Within LAK on r2SCAN geometries, an H atom (neighbours Zn at 1.66 Å (which has 4 O); nearest O at 1.96 and 2.36 Å) with the most spin in its sphere at interstitial H (charge 0; as H on metal; nearest metals Zn at 1.7 Å, Ga at 2.4 Å, In at 2.7 Å, Zn at 2.8 Å and Ga at 2.9 Å) in InGaZnO4 (amorphous) (remark: a learned potential made the glass; the structure isn't a minimum in HSE06; this form is never the stable one in HSE06) is found to have an isotropic hyperfine constant A_iso of ¹H of 804 MHz, a principal hyperfine parameter Aii of ¹H (smallest in magnitude) of 801 MHz, a ¹H hyperfine interaction along the principal axis of second-strongest coupling of 803 MHz and a principal ¹H hyperfine coupling constant of greatest magnitude of 806 MHz. Within r2SCAN meta-GGA, an H atom (neighbours Ga at 1.59 Å (which has 4 O), Ga at 2.12 Å (4 O), Ga at 2.14 Å (5 O); nearest O at 2.49 and 2.56 Å) at an O vacancy holding one H (charge 0; as H on metal; the missing O was bonded to 3 Ga; nearest metals Ga at 1.7 Å, Ga at 1.9 Å, Ga at 2.1 Å, Ga at 2.8 Å and Ga at 3.1 Å) in Ga2O3 (amorphous) (remark: not checked against measurements; a learned potential made the glass; this form is never the stable one in HSE06) is found to have an isotropic hyperfine constant A_iso of ¹H of 50.3 MHz, a principal hyperfine parameter Aii of ¹H (smallest in magnitude) of 45.5 MHz, a ¹H hyperfine interaction along the principal axis of second-strongest coupling of 47.7 MHz and a principal ¹H hyperfine coupling constant of greatest magnitude of 57.6 MHz.